Within LAK, NiRu₂HfSi₄ [Pm, monoclinic] (remark: doubtful: it includes the strain energy of another functional's geometry) is found to have an enthalpy of formation of -0.37 eV per atom.